[r2SCAN shifted to the HSE06 gap + SOC] AgBi2S3F (P21/m, No. 11): theoretical onset above band gap = 0.39 eV, onset of direct absorption at 10 per μm = 2.01 eV, direct absorption at 589 nm = 14 per μm, efficiency of an ideal solar cell 0.5 μm thick by direct absorption = 22.5 %
[r2SCAN+rVV10 shifted to the HSE06 gap] CaAu2SiTe4 (I222, No. 23): theoretical onset above band gap = 0.94 eV, onset of direct absorption at 10 per μm = 2.49 eV, direct absorption at 589 nm = 1.7 per μm, efficiency of an ideal solar cell 0.5 μm thick by direct absorption = 14.6 %
[r2SCAN+rVV10 shifted to the HSE06 gap] K2Ta3Cl9 (C2/m, No. 12): theoretical onset above band gap = 0.10 eV, onset of direct absorption at 10 per μm = 2.02 eV, direct absorption at 589 nm = 44 per μm, efficiency of an ideal solar cell 0.5 μm thick by direct absorption = 12.6 %
[r2SCAN shifted to the HSE06 gap] Ga2AlCrSe6 (C2/c, No. 15): theoretical onset above band gap = 0.27 eV, onset of direct absorption at 10 per μm = 2.24 eV, direct absorption at 589 nm = 9.3 per μm, efficiency of an ideal solar cell 0.5 μm thick by direct absorption = 23.9 %